Simulation summary

[DFT-LDA] orthorhombic AlMn6V5 (Immm, No. 71), neutral vanadium vacancy (Vac_V) (site 1 of 3), supercell of 24 atoms (remark: doubtful): density of states within about 0.4 eV of the Fermi energy = 0.776 states/eV per atom, spin polarization around the Fermi energy = -27.64 %, total magnetization of the cell = 8.892 μB, largest atomic spin magnetic moment = 1.877 μB
[BEEF-vdW] rhombohedral AgPdPt2Sc4 (R-3m, No. 166), neutral silver vacancy (V_Ag), supercell of 32 atoms: density of states within about 0.4 eV of the Fermi energy = 0.784 states/eV per atom
[HSE] cubic Pt6Mg2B (Fm-3m, No. 225), magnesium-site cadmium (Cd_Mg), 1 out of 8: density of states within about 0.4 eV of the Fermi energy = 0.376 states/eV per atom
[r²SCAN] monoclinic Ni2PdPtGe4 (Pm, No. 6): density of states within about 0.4 eV of the Fermi energy = 0.322 states/eV per atom